## bare W(110) against ZrO2(-111) (monoclinic, hydroxylated, 4.5 bridging OH per nm²), initial uptake of tetrakis(dimethylamido)hafnium after the inhibitor butanal (100 Pa; a full layer wherever it stays), gas-phase precursor at a pressure of 10 Pa
transition-state theory on rev-vdW-DF2//r2SCAN+rVV10 (no better than guessing on published processes) results
remark: this method missed its lab check on sticking probabilities; first steps on ideal surfaces, not a film's selectivity; this approach missed its lab check on selectivity; uptake on W(110) may be too high; uptake on ZrO2 is rough
log10 uptake rate on W(110) minus log10 uptake rate on ZrO2 at 150 °C: -19.7
log10 uptake rate on W(110) minus log10 uptake rate on ZrO2 at 250 °C: -18.0
log10 uptake rate on W(110) minus log10 uptake rate on ZrO2 at 350 °C: -16.8